Calculated properties

At the r2SCAN meta-GGA level, Y2ScRh5Si2 (space group P4/mbm) shows an electronic DOS at the Fermi energy of 0.28 per eV per atom.
According to r2SCAN meta-GGA, Hf3PtCu2 (space group P-3m1) has an electronic DOS at the Fermi energy of 0.84 per eV per atom.
At the r2SCAN meta-GGA level, Sc2Hf2Rh3 (space group R-3m) shows an electronic DOS at the Fermi energy of 0.38 per eV per atom.
According to r2SCAN meta-GGA, CaLaPtAg (space group Amm2) has an electronic DOS at the Fermi energy of 0.67 per eV per atom.
According to r2SCAN meta-GGA, HfCo4Sn (space group F-43m) has an electronic DOS at the Fermi energy of 1.05 per eV per atom.
At the r2SCAN meta-GGA level, Y3Sc2Sn3 (space group P63/mcm) shows an electronic DOS at the Fermi energy of 0.49 per eV per atom.
According to r2SCAN meta-GGA, Sc2Mg3Ni2 (space group Cmmm) has an electronic DOS at the Fermi energy of 0.50 per eV per atom.
According to r²SCAN+rVV10, Sr3ZnGa (space group Cmcm) has an electronic DOS at the Fermi energy of 0.63 per eV per atom.
At the r2SCAN meta-GGA level, A15 molybdenum shows an electronic DOS at the Fermi energy of 0.52 per eV per atom.
According to r2SCAN meta-GGA, La5Rh15B4 (space group P4/mmm) has an electronic DOS at the Fermi energy of 0.76 per eV per atom.
According to r2SCAN meta-GGA, Cs3Ag2AcF9 (space group P-3m1) has an electronic DOS at the Fermi energy of 0.22 per eV per atom.
According to r2SCAN meta-GGA, VRhSi (space group Pnma) has an electronic DOS at the Fermi energy of 0.72 per eV per atom.